Computed values

Within DFT (r2SCAN), an O atom (bonded to 1 In, 1 Ga and 1 Zn; 2.89 Å from the defect) at an O vacancy (charge 0; the missing O was bonded to 1 In, 1 Ga and 2 Zn; nearest metals Zn at 1.7 Å, In at 1.7 Å, Zn at 1.8 Å, Ga at 2.4 Å and Ga at 3.6 Å) in amorphous 1:4:1 indium-gallium-zinc oxide (remark: not checked against measurements; a learned potential made the glass; with the core hole its sign may differ) is found to have an initial-state O 1s core-level binding energy shift relative to the O average in the defect-free film of 0.10 eV and an O 1s binding energy shift in the initial-state approximation, relative to the same atom without the defect of 0.07 eV.